Computed values

1. Ru2ErSi2 (space group I4/mmm): r2SCAN interband ε2 (0.5 eV) 37, interband ε2 (0.75 eV) 31, interband ε2 (1 eV) 22, interband ε2 (1.25 eV) 16, interband ε2 (1.5 eV) 9.6, interband ε2 (2 eV) 15
2. Rh2La3Ca2 (space group C2/m): r2SCAN interband ε2 (3 eV) 11, interband ε2 (5 eV) 5.5
3. Sc3IrCu2 (space group P-3m1): r2SCAN interband ε2 (0.5 eV) 71, interband ε2 (0.75 eV) 39, interband ε2 (1 eV) 26, interband ε2 (1.25 eV) 14, interband ε2 (1.5 eV) 9.8, interband ε2 (2 eV) 10
4. Os2U (space group P63/mmc): r2SCAN interband ε2 (3 eV) 23, interband ε2 (5 eV) 13
5. Y4TiCo5 (space group P4/mmm): r2SCAN interband ε2 (0.5 eV) 25, interband ε2 (0.75 eV) 11, interband ε2 (1 eV) 10, interband ε2 (1.25 eV) 14, interband ε2 (1.5 eV) 16, interband ε2 (2 eV) 21
6. CuPtPdRh (space group P4mm): r2SCAN interband ε2 (0.5 eV) 103, interband ε2 (0.75 eV) 83, interband ε2 (1 eV) 66, interband ε2 (1.25 eV) 47, interband ε2 (1.5 eV) 35, interband ε2 (2 eV) 23
7. Ni2VGa (space group Fm-3m): r2SCAN interband ε2 (0.5 eV) 49, interband ε2 (0.75 eV) 42, interband ε2 (1 eV) 21, interband ε2 (1.25 eV) 22, interband ε2 (1.5 eV) 17, interband ε2 (2 eV) 23
8. Co3TaSc2 (space group Cmmm): r2SCAN interband ε2 (3 eV) 20, interband ε2 (5 eV) 12
9. LaZrNi8B2 (space group P6/mmm): r2SCAN interband ε2 (3 eV) 11, interband ε2 (5 eV) 8.7
10. Ga5V2 (space group P4/mbm): r2SCAN interband ε2 (3 eV) 20, interband ε2 (5 eV) 14
11. Rh3GdSi2 (space group P6/mmm): r2SCAN interband ε2 (3 eV) 9.8, interband ε2 (5 eV) 6.9
12. InZn3Sr2Ge4 (space group P-4m2): r2SCAN interband ε2 (3 eV) 21, interband ε2 (5 eV) 6.2
13. Ga4Pd3La2Si (space group P-4m2): r2SCAN interband ε2 (0.5 eV) 78, interband ε2 (0.75 eV) 55, interband ε2 (1 eV) 32, interband ε2 (1.25 eV) 26, interband ε2 (1.5 eV) 22, interband ε2 (2 eV) 17
14. Pt3NiCa2Ge4 (space group P-4m2): r2SCAN interband ε2 (0.5 eV) 70, interband ε2 (0.75 eV) 58, interband ε2 (1 eV) 37, interband ε2 (1.25 eV) 28, interband ε2 (1.5 eV) 24, interband ε2 (2 eV) 12
15. Ni4BaSb12 (space group Im-3): r2SCAN interband ε2 (0.5 eV) 66, interband ε2 (0.75 eV) 36, interband ε2 (1 eV) 27, interband ε2 (1.25 eV) 36, interband ε2 (1.5 eV) 30, interband ε2 (2 eV) 24
16. Ga2Au7Ba2 (space group C2/m): r2SCAN interband ε2 (0.5 eV) 49, interband ε2 (0.75 eV) 38, interband ε2 (1 eV) 30, interband ε2 (1.25 eV) 24, interband ε2 (1.5 eV) 20, interband ε2 (2 eV) 16
17. Ba2PdS3 (space group Immm): r2SCAN+rVV10 interband ε2 (3 eV) 3.5, interband ε2 (5 eV) 3.2
18. YNi2Sb2 (space group P4/nmm): r2SCAN interband ε2 (0.5 eV) 59, interband ε2 (0.75 eV) 47, interband ε2 (1 eV) 27, interband ε2 (1.25 eV) 20, interband ε2 (1.5 eV) 18, interband ε2 (2 eV) 18
19. Zn2CoLa5 (space group Pbam): r2SCAN interband ε2 (3 eV) 10, interband ε2 (5 eV) 5.0
20. BaCa2Pt2 (space group I4/mmm): r2SCAN interband ε2 (0.5 eV) 42, interband ε2 (0.75 eV) 30, interband ε2 (1 eV) 31, interband ε2 (1.25 eV) 20, interband ε2 (1.5 eV) 13, interband ε2 (2 eV) 10
21. Zn4PdIr (space group C2/m): r2SCAN interband ε2 (0.5 eV) 49, interband ε2 (0.75 eV) 40, interband ε2 (1 eV) 28, interband ε2 (1.25 eV) 26, interband ε2 (1.5 eV) 17, interband ε2 (2 eV) 12
22. Ru4Hf3Sb (space group R-3m): r2SCAN interband ε2 (3 eV) 21, interband ε2 (5 eV) 15
23. SnAgNa2Cl6 (space group R3): r2SCAN+rVV10 interband ε2 (0.5 eV) 0.00, interband ε2 (0.75 eV) 0.00, interband ε2 (1 eV) 0.00, interband ε2 (1.25 eV) 0.00, interband ε2 (1.5 eV) 0.35, interband ε2 (2 eV) 1.2
24. InPtGe (space group C2/m): r2SCAN interband ε2 (0.5 eV) 34, interband ε2 (0.75 eV) 19, interband ε2 (1 eV) 24, interband ε2 (1.25 eV) 23, interband ε2 (1.5 eV) 26, interband ε2 (2 eV) 23
25. InPdCu2 (space group F-43m): r2SCAN interband ε2 (3 eV) 4.3, interband ε2 (5 eV) 5.5
26. Ga7Cs (space group R-3m): r2SCAN interband ε2 (0.5 eV) 6.9, interband ε2 (0.75 eV) 8.1, interband ε2 (1 eV) 24, interband ε2 (1.25 eV) 28, interband ε2 (1.5 eV) 40, interband ε2 (2 eV) 32
27. Mo3Nb (space group P4/mmm): r2SCAN interband ε2 (3 eV) 19, interband ε2 (5 eV) 20
28. Al2Nb2Zr (space group P4/mbm): r2SCAN interband ε2 (3 eV) 15, interband ε2 (5 eV) 9.9
29. NiNbTe5 (space group Cmcm): r2SCAN+rVV10 interband ε2 (3 eV) 13, interband ε2 (5 eV) 7.1
30. Ga2Ni3Y (space group P6/mmm): r2SCAN interband ε2 (3 eV) 10, interband ε2 (5 eV) 7.5
31. Rh3Ho5 (space group P63/mcm): r2SCAN interband ε2 (0.5 eV) 61, interband ε2 (0.75 eV) 43, interband ε2 (1 eV) 50, interband ε2 (1.25 eV) 34, interband ε2 (1.5 eV) 27, interband ε2 (2 eV) 19
32. Ga2In3Ni4 (space group C2/m): r2SCAN interband ε2 (0.5 eV) 83, interband ε2 (0.75 eV) 49, interband ε2 (1 eV) 38, interband ε2 (1.25 eV) 24, interband ε2 (1.5 eV) 19, interband ε2 (2 eV) 16